| formula | theory | remark | per-path rate constant for adatom exchange with a surface atom at 25 °C [s⁻¹] | per-path rate constant for adatom exchange with a surface atom at 100 °C [s⁻¹] | per-path rate constant for adatom exchange with a surface atom at 250 °C [s⁻¹] | per-path rate constant for adatom exchange with a surface atom at 400 °C [s⁻¹] |
|---|---|---|---|---|---|---|
| single Cu adatom on the Al_0.75Zn_0.25 top layer of Al(111) | transition-state theory on RPBE with r²SCAN+rVV10's prefactor | not checked against measurements; the added element's arrangement is assumed; the prefactor is assumed, and may be tenfold off | 2.5e+09 | 1e+10 | 5.3e+10 | 1.3e+11 |